Calculated properties

Crystal  Symmetry  Functional  Reflectivity at 450 nm [%]  Reflectivity at 550 nm [%]  Reflectivity at 633 nm [%]  Reflectivity at 650 nm [%]
Pd₆BP  R3̄  r2SCAN  46  48  53  54
SrCaRh₂Ge₂  P4mm  r2SCAN  36  49  52  52
MgTiNi₂  P4/mmm  r2SCAN  47  45  42  42
W₇Co₆  R3̄m  r2SCAN  58  58  61  61
rock-salt gadolinium monoarsenide  -  r2SCAN+rVV10  33  36  37  38
MgRu2Zn  P4mm  r2SCAN  61  63  66  66
NiZr₂Te₄  Cm  r2SCAN+rVV10  41  41  40  40
Ti8PdCu3  P4/mmm  r2SCAN  57  63  63  62
LaCrAl5  P4/mmm  r2SCAN  60  64  62  62
YMg₃Zn₈  R3m  r2SCAN  74  71  70  71
PdSn₃  Cmcm  r2SCAN  71  72  73  73
CuSb  Cmcm  r2SCAN  54  63  65  65
V₂Co₉Al  P4/mmm  r2SCAN  61  65  68  68
Ru₃PtAl₄  R3̄m  r2SCAN  43  39  34  33
YMgIrPd  F-43m  r2SCAN  50  60  67  69
Pt₃GeBi₂  Cmcm  r2SCAN  57  63  68  69
Sc₃IrPd₂  P4/mmm  r2SCAN  30  44  51  53
Na6Au7Cd16  Fm-3m  r2SCAN  78  74  75  75
MoGa₄  Im3̄m  r2SCAN  44  47  43  43
HfZr₂O  Pnna  r2SCAN  48  52  51  52
Mg4CuIn3  P4/mmm  r2SCAN  76  86  85  84
B31 rhodium monogermanide  -  r2SCAN  48  51  49  49
Sc₅Ni₄In  P4/mmm  r2SCAN  38  37  37  38
YbPdSn₂  Cmcm  r2SCAN  50  53  52  52